Crystal, Space group, System, Method, Surface oxygen vacancy formation energy [eV]
KBa₅BiZn₃Ge₅O₂₁, #4, element: O, DFT (r2SCAN), -0.92
CdHfO₃, #62, element: O, DFT (r2SCAN), 3.82
Ca₁₀NiCr₉O₄₀, #119, element: O, r²SCAN+U, -1.16
Sr₂Nb₂O₇, #36, -, DFT (r2SCAN), 5.60
MgFe₅V₆O₂₄, #2, "element: O, u: Fe 1.5", r²SCAN+U with 1.5 eV on Fe, 0.31
Sr₄AgO₄(O₂), #15, -, DFT (r2SCAN), 0.68
LaBiO₄, #13, element: O, DFT (r2SCAN), 0.02
Sr₂Bi₃FeO₁₂, #162, "element: O, face: (0 0 1)", DFT (r2SCAN), 0.69